Computed values

| crystal | functional | remark | energy of the broken-symmetry triplet relative to the quintet [kJ/mol] |
|---|---|---|---|
| gaseous RuI2 | ωB97M(2)//PBE0-D3(BJ) | spin-orbit coupling is treated only roughly | 84.1 |
| gaseous NbBr | ωB97M(2)//PBE0-D3(BJ) | - | 62.9 |